Calculated properties

triclinic HfZrSSe2Te (space group P1) | vdW-DF3-opt2 | mixing energy relative to Zr2SSe2Te and Hf2SSe2Te in the Pm structure: 0.170 meV/atom
Hf3ZrS2Se4Te2 (space group Cm) | DFT-LDA (remark: doubtful: it includes the strain energy of another functional's geometry) | mixing energy relative to Zr2SSe2Te and Hf2SSe2Te in the Pm structure: 1.509 meV/atom